Simulation summary

Within DFT-PBEsol, Sc3InAlN5 (R3m, rhombohedral) (biaxial ε∥ = +3%, (0001) plane) is found to have a conduction-band effective mass of 0.40 m_e.
Within DFT-PBEsol, RbKAs2F12 (P-1, triclinic) (at the lattice parameters of CsKAs2F12) is found to have an orientationally averaged effective hole mass (harmonic average) of 5.128 m_e.
ordered Hf0.5Zr0.5S2 (I-4m2, tetragonal) (under 5 GPa pressure) was studied in SevenNet-0 (machine-learned potential), where its cell volume per atom equals 21.4 Å3/atom.
A 2D slab of MoSSe (ΔL/L0 = +1.5% along the in-plane direction orthogonal to a shortest lattice vector, other dimensions clamped) was studied in DFT-PBE (remark: doubtful), where its ionization potential equals 5.95 eV.
A 2D slab of gallium selenide was studied in DFT-PBE, where its theoretical minimum direct energy gap equals 1.724 eV.
Within PET-MAD-S 1.6 (machine-learned potential), TaNbN2 (P-6) is found to have a frequency of the lowest Γ-point optical mode (negative values denote imaginary frequencies) of 159.5 cm^-1.
Within MACE-MPA-0 (machine-learned potential), Pd2Cu (Cmcm, orthorhombic) (under 8 GPa pressure) is found to have a cell volume per atom of 13.7 Å3/atom.
Co4PtGe (P-6m2, hexagonal) was studied in DFT (LDA) (remark: doubtful: it includes the strain energy of another functional's geometry), where its E_f equals 0.05 eV per atom.
Ba2ScTaO6 (P4/mmm, tetragonal) was studied in AM05, where its cell volume per atom equals 13.9 Å3/atom.
Within PET-OMat-S (machine-learned potential), TiGe3O8 (Immm, orthorhombic) is found to have a cell volume per atom of 10.0 Å3/atom.
Within DFT-PBE, Cd3ZnSSe3 (Pm) (+0.8% biaxial strain in the (001) plane) is found to have a maximum first-shell bond length around zinc of 2.558 Å and an out-of-plane strain normal to (001) of -0.792 %.
Within PET-OMAD-S+D3(BJ) (machine-learned potential), InGaAs2 (R3m) (-4.5% biaxial strain in the (0001) plane) is found to have a strain energy per atom of 42.04 meV atom⁻¹ and a mean in-plane stress σ∥ (positive = tensile) of -6.402 GPa.
Sr2SnGeF8 (P4mm, tetragonal) (at the lattice parameters of Ba2SnGeF8) was studied in r2SCAN+SOC, where its theoretical minimum direct energy gap equals 4.334 eV.
Within PET-OMat-S (machine-learned potential), Cs4HfSnCl12 (R-3m, rhombohedral) is found to have a second-order elastic constant C44 of 3.82 GPa.
MnCo (Pm-3m) (-3% biaxial strain in the (111) plane) was studied in DFT (LDA), where its magnetic moment per atom equals 1.92 μ_B/atom.
Cs3MgBr5 (I4/mcm, tetragonal) was studied in DFT (LDA), where its conduction-band effective mass equals 0.32 m_e.